DFT results

ScAlO3 [P21/m] by r2SCAN+rVV10 (remark: doubtful) => hole effective mass (harmonic mean over directions) 2.241 m0
cubic GaAuZr [F-43m] by MS0 => hole effective mass (harmonic mean over directions) 0.845 m0
monoclinic SnW2S5Te [Cm] by MS-PBEl => hole effective mass (harmonic mean over directions) 0.519 m0
monoclinic ordered Hg0.4Mg0.6S0.2Te0.4Se0.4 [Pm] by r2SCAN meta-GGA (remark: doubtful: the gap is so narrow that the bands may be inverted) => hole effective mass (harmonic mean over directions) 0.187 m0
monoclinic PtSnO4 [C2/m], isolated sheet, 1 ML by r2SCAN+rVV10 (remark: doubtful) => hole effective mass (harmonic mean over directions) 1.607 m0
AcZn2VN4 [I-42m] by r2SCAN+SOC => hole effective mass (harmonic mean over directions) 0.698 m0
rhombohedral LuCa2SbO6 [R-3] by r2SCAN+D4 => hole effective mass (harmonic mean over directions) 1.642 m0
tetragonal ordered ZnTe0.25Se0.75 [I4mm] by r2SCAN+rVV10+SOC => hole effective mass (harmonic mean over directions) 0.364 m0, mixing energy relative to ZnTe and ZnSe in the P4/nmm structure 5.972 meV atom⁻¹